Ti3GeO8 (P2), neutral O interstitial, 24-atom cell, from the pure elements by HSE → formation energy 2.68 eV
NiCu2Al4 (No. 139), neutral Cu vacancy, 28-atom supercell, referenced to the pure elements by OFR2 (remark: doubtful: it includes the strain energy of another functional's geometry) → formation energy 0.44 eV
Cd5ZnS5Te (No. 8), neutral H interstitial, 36-atom supercell, referenced to the pure elements by vdW-DF-cx (remark: doubtful: it includes the strain energy of another functional's geometry) → formation energy 1.77 eV
TaNb7 (I4/mmm), neutral Nb vacancy (site 3 of 3), 32-atom cell, Ta-rich by SevenNet-0 (machine-learned potential) → formation energy 2.67 eV
Mo4S5Te3 (No. 6), neutral Mo-on-Te antisite (site 1 of 3), 24-atom supercell, referenced to the pure elements by r²SCAN+D3(BJ) → formation energy 4.25 eV
Fe3Ni20B6 (Fm-3m), neutral O interstitial, 29-atom cell, from the pure elements by r²SCAN (remark: doubtful: it includes the strain energy of another functional's geometry) → formation energy 2.63 eV
In4GaAl3P8 (Cm), neutral In vacancy (site 3 of 3), 32-atom cell, from the pure elements by AM05 (remark: doubtful: it includes the strain energy of another functional's geometry) → formation energy 3.21 eV
In3Ga4AlSb8 (Pm), neutral Ga-on-In antisite (site 2 of 3), 32-atom cell, from the pure elements by HSE (remark: doubtful: it includes the strain energy of another functional's geometry) → formation energy -0.08 eV
Cu2InAlO4 (No. 51), neutral Al vacancy, 32-atom supercell, referenced to the pure elements by AM05 (remark: doubtful: it includes the strain energy of another functional's geometry) → formation energy 9.65 eV
BaLaNiBiO6 (No. 8), neutral Ba vacancy, 40-atom supercell, referenced to the pure elements by HSE (remark: doubtful: it includes the strain energy of another functional's geometry) → formation energy 7.58 eV
BeCdZn2S4 (R3m), neutral Cd-on-Zn antisite (site 2 of 2), 32-atom cell, from the pure elements by optPBE-vdW (remark: doubtful: it includes the strain energy of another functional's geometry) → formation energy 0.85 eV
L12 LaSn3 (Pm-3m), neutral Sn interstitial, 32-atom cell, Sn-rich by DFT-LDA (remark: doubtful: it includes the strain energy of another functional's geometry) → formation energy 1.40 eV